Simulation summary

| Compound | Symmetry | System | Theory | Remark | Result |
|---|---|---|---|---|---|
| Al-site Ge near the a-Al₂O₃/a-InGaZnO₄ interface | - | 0.5 Å into the amorphous Al2O3 from interface 2, at a site bonded to 4 O, Fermi level at the VBM of amorphous InGaZnO4, against Ge and fcc Al | HSE06 | one site in one model; a hybrid's energy for a metal is a doubtful reference; not checked against measurements | formation energy (q = +1) 1.28 eV |
| the reaction Ti(N(CH3)2)4* → Ti(CH3NCH2)(N(CH3)2)3* + H* on Si-terminated C54-TiSi2(111) precovered with 13.2 H per nm² | - | 1.82 nm² cell | RPBE//rev-vdW-DF2 | the surface itself rearranges; the layer rearranges into a lower form than its reference; the layer has a lower arrangement that the search missed; counts from the reactant's rearranged layer; the search may have missed a lower arrangement of the layer; may include a further rebuilding of the surface; the reactant is unbound in this method, so this means little | activation energy from the adsorbed reactant 2.21 eV |
| gaseous RuO2Br2 | - | name: dibromodioxoruthenium | binary-encounter-Bethe (BEB) theory on G0W0 levels//ωB97X-D3(BJ) | not checked against measurements | total electron ionization cross section at 12 eV 0.534 Å²; total electron ionization cross section at 15 eV 2.48 Å²; total electron ionization cross section at 20 eV 6.09 Å²; total electron ionization cross section at 30 eV 10.9 Å²; total electron ionization cross section at 50 eV 14.8 Å²; total electron ionization cross section at 70 eV 15.6 Å² |
| amorphous InGaZnO_x (In/Ga/Zn molar ratio 4/1/1) | - | Zn atom (neighbours O at 1.82, 1.90 and 1.92 Å; nearest metal In at 3.01 Å; 2.4 Å from the defect) at an O vacancy (charge +2; the missing O was bonded to 2 In and 1 Zn; nearest metals In at 2.3 Å, Zn at 2.4 Å, In at 2.6 Å, Zn at 2.9 Å and In at 3.1 Å) | HSE06 on r²SCAN geometries | such values missed their lab check; a learned potential made the glass | ⁶⁷Zn C_Q 53.5 MHz; EFG tensor asymmetry 0.48 |
| bare (110) face of InP | - | surface P atom (bonded to 2 In, and to O of the adsorbate; 1.3 Å above the adsorbate-free surface's top heavy atom) beside intact adsorbed O2, areal coverage of 0.68 per square nanometer | r²SCAN+rVV10 | a bond of the surface opens | d_P-In 2.59 Å; P–O bond length to the adsorbate 1.68 Å |
| β-silicon nitride | - | Ti-on-Si substitution paired with a P-on-Si substitution, charge -2, spin 1/2, about C1 symmetry, nucleus: Si with 4 N at 1.67 to 1.77 Å, 2.96 Å from the atom with the most spin | r²SCAN on HSE06 geometries | - | Voronoi atomic spin population ρ 0.005 electrons |
| amorphous GeS2 | - | one Ne atom, at one cell's bottleneck, centred 2.39 Å from the nearest atom of the undisturbed glass, closest contact Ne to S 2.75 Å | r²SCAN+rVV10 | not checked against measurements; a learned potential made the glass; the barrier is only a lower bound for its path; the top is approximate, as no saddle converged | gas permeation barrier, taken as the maximum insertion energy along the easiest path through the glass with respect to the free gas 0.20 eV; diffusion energy barrier ΔE_diff (top of the easiest pathway through the glass, with the lowest-energy site as zero) 0.30 eV; ΔE_ZPE for the barrier to permeation 0.02 eV |
| amorphous Si₄₂C₁₀O₆₄ cell representing H-free SiOC with 9 at.% C | - | reaction Si-C + CH3OH → Si-OCH3 + H-C of one molecule with one Si-C bond, lowest of all such bonds tested | rev-vdW-DF2 on r²SCAN+rVV10 geometries | the same calculation in r2SCAN+rVV10 missed its lab check on reaction energies; the glass is a bond-switching model | E(product) − E(empty glass) − E(free molecule) -2.51 eV |
| N vacancy close to the Si(001)/Si₄O₅N₂ interface | - | 3.0 Å deep in amorphous Si₄O₅N₂ measured from interface 2, site bonded to 3 Si atoms, Fermi level at the VBM of Si, N₂ molecules as reservoir | r2SCAN | one site in one model; the defect moves or rebonds away from this site; its rebonding leaves an atom further out short of a bond; not checked against measurements | formation energy (q = 0) 3.43 eV; formation energy (q = -1) 3.80 eV |
| monoclinic zirconia | - | Ti-on-Zr substitution paired with a F-on-O substitution, charge -1, spin 1, on the O site with 3 Zr at a mean 2.09 Å, about C1 symmetry, nucleus: F with 2 Zr at 2.15 to 2.26 Å and 1 Ti at 2.20 Å, part of the defect, 2.2 Å from the atom with the most spin | HSE06 | in a test radical the isotropic part was over 25% off the all-electron value | Fermi contact hyperfine constant for ¹⁹F 21.4 MHz; ¹⁹F dipolar hyperfine coupling T (A∥ = A_iso + 2T) -3.75 MHz |
| α-alumina | R-3c | Hf-on-Al substitution paired with a Cl-on-O substitution, charge +1, spin 1/2, about C1 symmetry, nucleus: Al with 5 O at 1.77 to 2.04 Å and 1 Cl at 2.13 Å, 4.06 Å from the atom with the most spin | DD-PBE0 on HSE06 geometries | - | aluminum-27 nuclear quadrupole coupling eQV_zz/h -6.05 MHz; Voronoi atomic spin population ρ 0.013 electrons |
| t-phase Hf₀.₅Zr₀.₅O₂ (P42/nmc) doped with 3.12% Sc (cation-site basis) and 1.56% H (anion-site basis) | - | fully relaxed, single Zr₁₆Hf₁₅ScO₆₃H SQS | r²SCAN+rVV10 | not checked against measurements | shortest axis of the pseudocubic unit cell 5.062 Å; intermediate-length cell edge in the pseudocubic setting 5.062 Å; max(apc, bpc, cpc) 5.182 Å |
| W(110), with half a layer of O in threefold hollows (2×1) | - | S atom (in SH; bonded to H, and to 3 W of the surface) of the adsorbed product of the step H2S → SH* + H* (H2S dissociates at a bond to H), coverage 0.88 per nm² | r²SCAN ΔSCF on r²SCAN+rVV10 geometries | its lab check passed, but had no case like this; the product may have lower forms | S 2p3/2 core-level binding energy (CLBE, Fermi-level reference, aligned to one measured peak) 162.34 eV |
| hydroxylated α-cristobalite SiO₂(101) (single silanols, 4.9 OH/nm²) | - | band of the Si-O stretch of O bonded to Hf and Si (mixed with the Hf-O stretch of O bonded to Hf and Si; one mode per cell) at the reacting site after the step O-HfBr3* + H2O → O-HfBr2(OH)* + HBr (earlier: HfBr4 binds at O-H and loses Br as HBr), A_cell = 1.6 nm² | rev-vdW-DF2 | not checked against measurements; the product may have lower forms | surface-normal component of the infrared intensity per cell 340 km/mol |
| ruthenium | P6₃/mmc | randomly distributed substitutional Pd on Ru sites, 12.0 defects per 100 lattice sites | PBEsol | - | g(EF), electronic density of states per atom at the Fermi level 0.84 states/(eV atom) |
| the second transition state in the aqueous cleavage of the B-O bond of BF2-OSi(OH)3 (a cluster model of borosilicate glass) by water (helped by NH3) | - | 3 further explicit waters, etchant at 1 mol/L, associative path; at this point: H transfer | ωB97M-V/SMD//B3LYP-D4 | - | B-O Wiberg bond order (bond to the leaving group) 0.70; IAO-derived charge of the boron center 1.00 e; IAO partial charge of the leaving oxygen atom -0.83 e |
| O interstitial near the HfSiO₄–Si(001) interface | - | 0.5 Å into the Si from interface 2, the lower (001) face of Si against HfSiO4, bonded to 2 Si at charge 0 | HISS | one site in one model; shallow levels aren't counted | thermodynamically stable charge state across the entire band gap of Si 0.00 e |
| bare Rh(111) | - | band of the Co-C stretch of C bonded to Co, O and three Rh (mixed with the symmetric Rh-C stretch of C bonded to Co, O and three Rh; the higher in wavenumber of 2 such; one mode per cell) at the reacting site after the step CoCp(CO)2 → Co(C5H5)(CO)* + CO*, 1.0 nm² cell | r²SCAN+rVV10 | not checked against measurements; the product may have lower forms | surface-normal component of the infrared intensity per cell 12 km/mol |
| divanadium nitride | P-31m | Fe diffusion by exchange with a vacancy, V-site substitutional–vacancy pair, vacancy also on the V site | optB86b-vdW on r²SCAN geometries | - | magnetic moment of Fe in the lowest-energy state 1.07 μB |
| Nb at one Ti site 0.2 Å deep in the TiN(100) slab | - | - | rev-vdW-DF2 | this method missed its lab check on pure metals; reference state: run without spin, though it may be magnetic | seg. energy (ref. like site at depth 4.2 Å, negative favors this site) -0.19 eV |
| reaction Ir(hfac)(CO)2(g) + 2 HCOOH(g) → Ir(s) + CF3CHO(g) + 7 CO(g) + 1/2 H2(g) + 3 HF(g) | - | hfac: hexafluoroacetylacetonate | RPBE//rev-vdW-DF2 | this method missed its lab check, putting depositions too far uphill | ΔE_elec of reaction 4.49 eV; Gibbs free energy change at 200 °C for gaseous reactants and products each at 1 bar -2.51 eV; Gibbs free energy change at 300 °C for gaseous reactants and products each at 1 bar -3.81 eV; Gibbs free energy change at 400 °C for gaseous reactants and products each at 1 bar -5.11 eV |
| germanium | - | Bi on a lattice site paired with B on a lattice site, charge-state-specific ground-state geometry | HSE06 | - | lowest eigenvalue of the elastic dipole tensor in charge state 0 (positive for lattice expansion) -3.7 eV; middle principal value of the elastic dipole tensor Pij at q = 0 (positive = expands the crystal) -3.7 eV; largest principal value of the elastic dipole tensor in charge state 0 (positive for lattice expansion) -1.6 eV |
| antimony telluride | - | struck Sb lattice atom, tetradymite-type (R-3m), 6-fold Te coordination of the PKA, 140 atoms, 0 K, r2SCAN+rVV10 lattice constants, PKA direction [-1 0.39 0.61 0.14] in four-index hexagonal notation, 19° from the nearest PKA→neighbour bond vector, passing 1.0 Å from the Te atom 2.8 Å along its path, one run with E_PKA = 20.6 eV | r²SCAN molecular dynamics | - | primary knock-on atom (PKA) kinetic energy Ek at a simulation time of 77.94 fs 3.24 eV; primary knock-on atom (PKA) kinetic energy Ek at a simulation time of 114.58 fs 0.88 eV; primary knock-on atom (PKA) kinetic energy Ek at a simulation time of 170.48 fs 0.21 eV; primary knock-on atom (PKA) kinetic energy Ek at a simulation time of 259.51 fs 0.16 eV; primary knock-on atom (PKA) kinetic energy Ek at a simulation time of 387.01 fs 0.52 eV; primary knock-on atom (PKA) kinetic energy Ek at a simulation time of 574.51 fs 0.46 eV |
| copper | Fm-3m | Mg solute atom at the (100) surface, stepped (9 -1 1) surface without reconstruction, 11.4 Å terraces, steps parallel to [011], one first-layer Cu at the bottom of the step replaced by Mg every 7.6 Å along the step | PBEsol | - | Δz above the unrelaxed step-edge atoms -1.35 Å; lateral distance from the unrelaxed step edge (positive towards the lower terrace) 1.53 Å; d_min(Mg-Cu) 2.53 Å |